Calculated properties

| compound | space group | system | functional | remark | result |
|---|---|---|---|---|---|
| gas-phase silylation MoH2Cp2 + Si2H6 → MoH(SiH3)Cp2 + SiH4 | - | - | ωB97X-D3(BJ) | - | reaction entropy at 298 K and 1 bar -21.5 J/(mol K); zero-point contribution to the reaction enthalpy 1.6 kJ/mol |
| α-quartz SiO2 | P3221 | magnesium–vacancy complex (Mg_Si–V_O), charge -1, spin 1/2, about C1 symmetry, nucleus: Si with 3 O at 1.61 to 1.62 Å, with the most spin | hybrid DFT (HSE06) | - | net spin on the atom (in its Voronoi cell) 0.651 electrons; net s spin on the atom (in its PAW sphere) 0.109 electrons; net p spin on the atom (in its PAW sphere) 0.152 electrons; net d spin on the atom (in its PAW sphere) 0.023 electrons |
| surface reaction CH2(ads) + O(ads) → CH(ads) + OH(ads) on Ru(0001) | - | - | harmonic transition-state theory on rev-vdW-DF2 | this method missed its lab check on barriers | log10 of the forward rate constant in s⁻¹ (200 °C, per site at unit coverages) 0.4; log10 of the forward rate constant in s⁻¹ (300 °C, per site at unit coverages) 2.7; log10 of the forward rate constant in s⁻¹ (400 °C, per site at unit coverages) 4.3; log10 of the backward rate constant in s⁻¹ (300 °C, per site at unit coverages) 3.8 |
| Si3H8 adsorbed on Si-terminated C49-TiSi2(021) (axes a < c < b) | - | - | RPBE//rev-vdW-DF2 | the same calculation in rev-vdW-DF2 missed its lab check; an adsorbate has partly split | adsorption energy (negative if bound) 0.27 eV; formation energy (against SiH4(g) and H2(g)) 0.47 eV |